DFT results

[r²SCAN] substitutional Mo on Cu sites at the (112)[11̄0] symmetric tilt grain boundary of θ-phase CuAl₂, one segregated atom for every 0.83 nm² of boundary (remark: not checked against measurements): lowest segregation energy, referenced to a substitutional site in bulk CuAl₂ (negative values favour segregation) = -1.16 eV